Relaxed structures from a DFT study of the reaction Ru(C2H5)Cp(CO)2* → RuCp(CO)2* + C2H5* on Ru(0001) precovered with 5.0 C2H5 per nm²

They can include metastable forms and reference structures, such as a clean host or a free molecule. Learned potentials proposed many of the starting structures, and made any amorphous part.

A slab (C16H40Ru100), relaxed in rev-vdW-DF2 with the first 50 atoms held:
156
Lattice="13.5531 0 0 -6.7765 11.7373 0 0 0 25" pbc="T T F"
Ru 0 1.565 6
Ru 2.711 1.565 6
Ru 5.421 1.565 6
Ru 8.132 1.565 6
Ru 10.842 1.565 6
Ru -1.355 3.912 6
Ru 1.355 3.912 6
Ru 4.066 3.912 6
Ru 6.777 3.912 6
Ru 9.487 3.912 6
Ru -2.711 6.26 6
Ru 0 6.26 6
Ru 2.711 6.26 6
Ru 5.421 6.26 6
Ru 8.132 6.26 6
Ru -4.066 8.607 6
Ru -1.355 8.607 6
Ru 1.355 8.607 6
Ru 4.066 8.607 6
Ru 6.776 8.607 6
Ru -5.421 10.955 6
Ru -2.711 10.955 6
Ru 0 10.955 6
Ru 2.711 10.955 6
Ru 5.421 10.955 6
Ru 1.355 0.782 8.138
Ru 4.066 0.782 8.138
Ru 6.777 0.782 8.138
Ru 9.487 0.782 8.138
Ru 12.198 0.782 8.138
Ru 0 3.13 8.138
Ru 2.711 3.13 8.138
Ru 5.421 3.13 8.138
Ru 8.132 3.13 8.138
Ru 10.843 3.13 8.138
Ru -1.355 5.477 8.138
Ru 1.355 5.477 8.138
Ru 4.066 5.477 8.138
Ru 6.777 5.477 8.138
Ru 9.487 5.477 8.138
Ru -2.711 7.825 8.138
Ru 0 7.825 8.138
Ru 2.711 7.825 8.138
Ru 5.421 7.825 8.138
Ru 8.132 7.825 8.138
Ru -4.066 10.172 8.138
Ru -1.355 10.172 8.138
Ru 1.355 10.172 8.138
Ru 4.066 10.172 8.138
Ru 6.777 10.172 8.138
Ru 2.718 6.247 10.248
Ru -1.361 8.613 10.244
Ru 4.068 8.611 10.238
Ru 0.009 10.955 10.247
Ru -0.001 1.561 10.282
Ru 2.705 1.566 10.269
Ru 5.417 1.553 10.267
Ru 8.123 1.559 10.28
Ru 10.843 1.589 10.268
Ru -1.378 3.902 10.28
Ru 1.367 3.918 10.271
Ru 4.056 3.919 10.252
Ru 6.769 3.935 10.276
Ru 9.491 3.907 10.307
Ru 5.425 6.244 10.277
Ru -2.703 6.266 10.287
Ru 0.008 6.263 10.283
Ru 8.112 6.256 10.277
Ru -4.05 8.612 10.273
Ru 1.36 8.622 10.269
Ru 6.769 8.612 10.297
Ru 2.711 10.94 10.252
Ru 5.423 10.942 10.278
Ru -5.423 10.955 10.279
Ru -2.717 10.956 10.274
Ru 9.5 0.748 12.322
Ru 12.213 0.746 12.342
Ru 1.382 0.773 12.333
Ru 4.025 0.789 12.321
Ru 6.755 0.858 12.349
Ru 0.027 3.099 12.318
Ru 2.725 3.132 12.319
Ru 5.366 3.148 12.308
Ru 8.101 3.099 12.341
Ru -1.3 5.478 12.348
Ru 9.502 5.499 12.336
Ru -0.025 7.839 12.306
Ru 2.71 7.836 12.31
Ru 5.411 7.841 12.335
Ru 8.156 7.865 12.342
Ru -4.078 10.212 12.338
Ru 6.811 10.181 12.34
Ru 10.813 3.141 12.438
Ru 1.305 5.442 12.364
Ru 6.778 5.498 12.423
Ru 4.009 5.56 12.398
Ru -2.76 7.803 12.366
Ru -1.343 10.211 12.359
Ru 1.267 10.169 12.382
Ru 4.058 10.235 12.36
C 3.885 6.91 14.088
C -3.85 7.169 14.097
H 3.081 7.772 14.133
C 4.064 11.528 14.083
H 9.96 0.528 14.217
H 11.749 0.486 14.244
C 7.022 1.81 14.246
H 9.496 6.045 14.248
H 8.656 7.627 14.231
C 0.157 10.021 14.247
H 7.707 2.725 14.276
C 0.315 5.201 14.264
H -0.806 5.422 14.322
H 4.839 7.527 14.252
H -0.965 10.325 14.267
H 0.293 2.968 14.468
H -0.162 7.844 14.469
H 5.081 2.85 14.586
C 10.936 3.267 14.621
C 6.817 5.377 14.592
H 7.643 1.068 14.779
H 11.808 2.622 14.805
H -2.286 4.302 14.806
H 7.643 4.681 14.802
H 5.895 4.805 14.758
H 0.724 6.058 14.825
H 0.586 10.855 14.828
C 0.584 3.9 15.017
C 0.258 8.718 15.03
C 5.787 2.144 15.082
H 1.662 3.785 15.21
H 6.585 7.513 15.199
H 5.199 1.232 15.272
H 1.3 8.474 15.279
H 2.59 5.818 15.448
C 3.614 6.205 15.429
H -2.131 7.069 15.437
C -3.095 7.592 15.369
H -2.9 8.674 15.361
H 3.139 10.025 15.372
H 4.921 10.013 15.399
C 4.035 10.664 15.358
H 9.476 1.921 15.591
H 9.025 3.637 15.643
H 4.291 5.356 15.589
C 6.894 6.534 15.599
C 9.878 2.942 15.669
H 0.035 3.846 15.976
H 7.914 6.661 15.985
H -0.33 8.746 15.966
H 6.056 2.606 16.051
H 3.736 6.9 16.279
H -3.673 7.353 16.28
H 4.025 11.292 16.267
H 6.259 6.328 16.478
H 10.323 3.028 16.679
